First-principles data

When electrons in RhSb2 (P21/c) is calculated with r²SCAN+SOC (remark: The undoped crystal's own electrons and holes change the coefficient by 10 μV/K or more up to 10¹⁹ per cm³ at 300 K, up to 10²⁰ at 600 K and up to 10²⁰ at 900 K, and the second set's often at heavier doping and lower temperature too. Those values hang on the gap, and on giving electrons and holes the same relaxation time. HSE06 gives these bands a gap of 0.14 eV), the Seebeck coefficient α for a doping density of 1e+18/cm³ at 900 K is -6 μV/K, the Seebeck coefficient α for a doping density of 1e+19/cm³ at 900 K is -17 μV/K, the Seebeck coefficient α for a doping density of 1e+20/cm³ at 900 K is -108 μV/K and the Seebeck coefficient α for a doping density of 1e+21/cm³ at 900 K is -148 μV/K.

When holes in ZnPtF6 (R-3) is calculated with r²SCAN+SOC (remark: The holes are so heavy that they may hop rather than move in bands, which the calculation assumes), the Seebeck coefficient α for a doping density of 1e+18/cm³ at 900 K is 860 μV/K, the Seebeck coefficient α for a doping density of 1e+19/cm³ at 900 K is 662 μV/K, the Seebeck coefficient α for a doping density of 1e+20/cm³ at 900 K is 463 μV/K and the Seebeck coefficient α for a doping density of 1e+21/cm³ at 900 K is 261 μV/K.

We ran r²SCAN+SOC on conduction electrons in Bi$_{2}$S$_{6}$O$_{21}$ (P-1) (remark: The electrons are so heavy that they may hop rather than move in bands, which the calculation assumes) and found that its Seebeck coefficient α for a doping density of 1e+18/cm³ at 900 K is -738 μV/K, its Seebeck coefficient α for a doping density of 1e+19/cm³ at 900 K is -540 μV/K, its Seebeck coefficient α for a doping density of 1e+20/cm³ at 900 K is -340 μV/K and its Seebeck coefficient α for a doping density of 1e+21/cm³ at 900 K is -132 μV/K.

We ran HSE06+SOC on electrons in α-TeO2 (P41212) and found that its Seebeck coefficient α for a doping density of 1e+18/cm³ at 900 K is -771 μV/K, its Seebeck coefficient α for a doping density of 1e+19/cm³ at 900 K is -573 μV/K, its Seebeck coefficient α for a doping density of 1e+20/cm³ at 900 K is -375 μV/K and its Seebeck coefficient α for a doping density of 1e+21/cm³ at 900 K is -180 μV/K.